formula	symmetry	system	theory	remark	result
Mg₃Al₃Cd intermetallic	Cm	-	PET-OMat-S (machine-learned potential)	-	enthalpy of formation 0.02 eV per atom
ordered Ta₀.₅Nb₀.₅C	P4/mmm	neutral Ta monovacancy, 32-atom supercell, referenced to the pure elements	PBE	doubtful: it includes the strain energy of another functional's geometry	formation enthalpy 4.41 eV